DFT results

MgY2ScC (P4/mmm), neutral Mg-on-Sc antisite, 40-atom cell, from the pure elements / r2SCAN / formation energy: 0.91 eV
NbIr7 (Fm-3m, #225), neutral Ir-site vacancy (next to 12 Ir), Ir-rich limit, 32-atom supercell / HSE06 (remark: doubtful: it includes the strain energy of another functional's geometry) / formation energy: 2.30 eV